First-principles data

At the r²SCAN level, W on Ga's site with added H near the interface of amorphous Al2O3 on amorphous InGaZnO4 (0.5 Å into the amorphous InGaZnO4 from interface 1) (remark: one site in one model; includes a wider rearrangement of the stack; the passivant doesn't stay bonded at the defect; not checked against measurements) shows an Eb (positive if bound) vs. interstitial H 4.7 Å into amorphous InGaZnO4, EF at the valence band maximum of amorphous InGaZnO4 of -1.12 eV, an Eb (positive if bound) vs. interstitial H 4.7 Å into amorphous InGaZnO4, EF at mid-gap of amorphous InGaZnO4 of -1.12 eV and a binding energy (positive if bound) relative to interstitial H 4.7 Å into the amorphous InGaZnO4, Fermi level at the CBM of amorphous InGaZnO4 of -1.12 eV.